{"formula": "Ca2(O2)Cl3", "sg": "C2/m", "xc": "r²SCAN", "electron mass (along c) [m_e]": 14}
{"formula": "AsBrO4Sr2", "sg": "Pbcm", "xc": "r²SCAN", "formation energy [eV per atom]": -2.54}
{"formula": "La2AgZn4Si3", "sg": "P-4m2", "xc": "r²SCAN", "volume [Å³ per atom]": 19.0}
{"formula": "CoCr2SSe3", "sg": "Cm", "xc": "r²SCAN", "distance to the next valence band of its spin [eV]": 0.00}
{"formula": "Al8CaSr3", "sg": "R3m", "xc": "r²SCAN", "unscreened plasma energy of free electrons [eV]": 5.34, "least unscreened plasma energy over polarisations [eV]": 5.28, "lowest plasmon [eV]": 12.68, "plasmonic quality −ε1/ε2 at 633 nm": 0.46, "sunlight absorbed by an opaque piece [%]": 35, "daylight through a 10 nm film [%]": 29}
{"formula": "InO4Pd2", "sg": "I4_1/a", "xc": "r²SCAN", "nearest neighbours (Pd–O) [Å]": 1.99, "nearest neighbours (In–O) [Å]": 2.19}
{"formula": "Ag2F8Tc", "sg": "C2/m", "xc": "HSE06", "computed band gap [eV]": 0.00}
{"formula": "LaPd2GeSi", "sg": "I4mm", "xc": "r²SCAN", "field gradient Vzz (Si) [×10²¹ V/m²]": 2.43, "field gradient's asymmetry (Si)": 0.00}
{"formula": "C38H36", "sg": "P-1", "xc": "r²SCAN+rVV10 shifted to the HSE06 gap", "refractive index at 589 nm (at 32° from c)": 0.00, "refractive index at 589 nm (at 53° from a)": 1.63, "refractive index at 589 nm (at 42° from b)": 2.11}
{"formula": "zinc zirconate (ZnZrO3)", "sg": "R-3c", "xc": "r²SCAN", "electrons per atom (filled shells, Zn 3d)": 9.9, "band centre from the valence band top (filled shells, Zn 3d) [eV]": -4.54, "electrons per atom (filled shells, Zr 4d)": 1.7, "band centre from the valence band top (filled shells, Zr 4d) [eV]": -3.05, "electrons per atom (filled shells, O 2p)": 5.1, "band centre from the valence band top (filled shells, O 2p) [eV]": -2.00}
{"formula": "Al4BaCaO8", "sg": "P-31m", "xc": "r²SCAN", "nearest neighbours (Al–O) [Å]": 1.75, "nearest neighbours (Ca–O) [Å]": 2.39, "nearest neighbours (Ba–O) [Å]": 2.92}
{"formula": "Co3GaSc2", "sg": "R-3m", "xc": "r²SCAN", "remark": "metallic, and in good metals electrons carry most of the heat", "bulk over shear modulus": 2.05, "longitudinal sound speed [km/s]": 5.66, "transverse sound speed [km/s]": 3.08, "mean sound speed [km/s]": 3.43, "Debye temperature [K]": 419, "minimum lattice thermal conductivity [W/(m K)]": 1.1}